Calculated properties

## a-InGaZnO<sub>4</sub> at a low density of 4.75 g/cm³, Ga atom (bonded to 4 O; 3.16 Å from the defect) at an O vacancy holding one H (charge -1; as H on metal; the missing O was bonded to 2 In, 1 Ga and 1 Zn; nearest metals Zn at 2.1 Å, Ga at 2.2 Å, In at 2.6 Å, Ga at 3.2 Å and In at 3.2 Å)
HSE06 on r2SCAN geometries results
remark: such values missed their lab check; a learned potential made the glass; it may ionize in a larger cell; metals trap two of the electrons, and in HSE06 such forms are almost never as stable as charge +1; includes a lasting rearrangement of the glass
⁷¹Ga NMR quadrupolar coupling parameter C_Q: -18.5 MHz